Calculations on Sr7Al13 (space group P-3m1) with DFT (r2SCAN) yield a shear modulus μ of 36.3 GPa, a Young's modulus (Y) of 86.7 GPa, a lateral contraction ratio ν of 0.20, a calculated density of 3.24 g/cc, a bulk modulus B of 47.4 GPa and an A^U of 0.10.
With DFT (r2SCAN), we obtain for B2 Co1 Sc1 (space group Pnma, #62) a shear modulus μ of 138 GPa, a Young's modulus (Y) of 337 GPa, a lateral contraction ratio ν of 0.22, a calculated density of 5.20 g/cc, a bulk modulus B of 202 GPa and an A^U of 0.40.